First-principles data

Task: estimate the HSE06+D3(BJ) result for Ta$_{\mathrm{Ti}}$ in SnTiZrS$_6$ (No. 156) (1/4 substitution) (remark: doubtful: it includes the strain energy of another functional's geometry).
Answer: substitution energy E$_{sub}$ 1.1 eV

Task: estimate the optPBE-vdW result for Li$_{\mathrm{Cu}}$ (6-fold site) in Cu$_3$Ni$_3$S$_8$ (No. 166) (1/6 substitution) (remark: doubtful: it includes the strain energy of another functional's geometry).
Answer: substitution energy E$_{sub}$ -1.0 eV

Task: estimate the OFR2 result for K$_{\mathrm{Ba}}$ (site 1 of 2) in Ru$_2$ScBa$_3$O$_9$ (No. 164) (1/6 substitution) (remark: doubtful: it includes the strain energy of another functional's geometry).
Answer: substitution energy E$_{sub}$ 2.9 eV

Task: estimate the PET-MAD-S 1.6 (machine-learned potential) result for Cd substituting for Ga (site 1 of 3) in In3Ga3As2Sb4 (Pmm2) (1 in 6).
Answer: substitution energy E$_{sub}$ 0.6 eV

Task: estimate the r2SCAN+D3(BJ) result for Cd substituting for Al in beta-Al2TiO5 (Cmcm) (1 in 12).
Answer: substitution energy E$_{sub}$ 8.0 eV

Task: estimate the optB88-vdW result for Mg$_{\mathrm{As}}$ in Cu$_3$AsSe$_4$ (No. 121) (1/4 substitution) (remark: doubtful: it includes the strain energy of another functional's geometry).
Answer: substitution energy E$_{sub}$ -2.2 eV

Task: estimate the DFT (r2SCAN) result for Al$_{\mathrm{Mg}}$ in RhYMg (No. 62) (1/8 substitution).
Answer: substitution energy E$_{sub}$ -0.8 eV

Task: estimate the r2SCAN+D3(BJ) result for As$_{\mathrm{Se}}$ in HgCd$_2$S$_2$Se (No. 44) (1/5 substitution) (remark: doubtful: it includes the strain energy of another functional's geometry).
Answer: substitution energy E$_{sub}$ 1.9 eV

Q: What does r2SCAN+rVV10 give for vanadium incorporated on the chromium sublattice in CrCoMgS$_4$ (No. 74) (1/4 substitution)?
A: The substitution energy E$_{sub}$ is -0.1 eV.

Task: estimate the hybrid DFT (HSE06) result for Cu$_{\mathrm{Mn}}$ in AlMnF$_5$ (No. 63) (1/6 substitution) (remark: doubtful: it includes the strain energy of another functional's geometry).
Answer: substitution energy E$_{sub}$ 3.4 eV

Task: estimate the DFT-PBEsol result for Cu$_{\mathrm{Ru}}$ in RuSrGe$_3$ (No. 107) (1/5 substitution).
Answer: substitution energy E$_{sub}$ 0.1 eV

Task: estimate the AM05 result for Hf$_{\mathrm{Ta}}$ in Zn$_2$Ta$_3$N (No. 213) (1/12 substitution) (remark: doubtful: it includes the strain energy of another functional's geometry).
Answer: substitution energy E$_{sub}$ -0.3 eV

Q: What does optB88-vdW give for S$_{\mathrm{Te}}$ (site 3 of 3) in CdPb$_5$Se$_3$Te$_3$ (No. 156) (1/12 substitution) (remark: doubtful: it includes the strain energy of another functional's geometry)?
A: The substitution energy E$_{sub}$ is -0.4 eV.

Q: What does SevenNet-l3i5 (machine-learned potential) give for As$_{\mathrm{Ta}}$ (site 2 of 2) in 6R-TaS$_2$ (1/8 substitution) (remark: doubtful: it includes the strain energy of another functional's geometry)?
A: The substitution energy E$_{sub}$ is 4.3 eV.

Task: estimate the PET-OMAD-S (machine-learned potential) result for Ga substituting for Ge (site 1 of 2) in Ag4HgGe2S7 (Cc) (1 in 4).
Answer: substitution energy E$_{sub}$ -0.4 eV

Task: estimate the vdW-DF result for Zn$_{\mathrm{In}}$ in InPtF$_6$ (No. 12) (1/4 substitution) (remark: doubtful: it includes the strain energy of another functional's geometry).
Answer: substitution energy E$_{sub}$ 0.3 eV